Calculated properties

Q: What does PBEsol give for the (0001) facet of AuCu3O2 (R-3m) (slab thickness = 5.8 Å)?
A: The average nearest-neighbor distance ⟨d_NN⟩ is 1.900 Å, the film thickness measured between the outermost atomic centers is 4.603 Å and the minimum interatomic distance is 1.800 Å.

Task: estimate the HSEsol result for a neutral missing gallium atom (site 2 of 5) in InGa5N6 (P3m1) (periodic cell with 36 atoms).
Answer: theoretical E_LUMO − E_HOMO 0.175 eV and largest atomic spin magnetic moment 0.607 μ_B